Simulation summary

Compound	System	Theory	Remark	Piezo coefficient d33 [pm/V]	Piezo coefficient d31 [pm/V]	Piezo coefficient d32 [pm/V]	Piezo coefficient d15 [pm/V]	Piezo coefficient d24 [pm/V]	Piezoelectric strain coefficient d33,f of a laterally clamped film, along c [pm/V]
polar orthorhombic (Pca21) HfO2 with Ca on 3.12% of the cation sites and Ta on 6.25% of the cation sites	stress-free, one quasi-random Hf29Ta2CaO64 cell, single domain, axis 1 the long one and 3 along the polarization as counted from fluorite	r2SCAN+rVV10	not checked against measurements	-2.0	-2.8	-1.8	-2.3	6.9	-3.46